{"compound": "tetragonal Al3 Fe1 Ni3 Zn1", "space_group": "P4mm, No. 99", "method": "SevenNet-0 (machine-learned potential)", "elastic constant C44 [GPa]": 78.90, "isotropic Poisson ratio (VRH)": 0.369, "longitudinal acoustic velocity (polycrystalline average) [km s⁻¹]": 6.055, "polycrystalline transverse sound velocity [km s⁻¹]": 2.761, "elastic Debye temperature θD [K]": 405.2}
{"compound": "hexagonal Al4 P2 S3", "space_group": "P-6m2, No. 187", "method": "PET-MAD-S 1.6 (machine-learned potential)", "elastic constant C44 [GPa]": 14.71}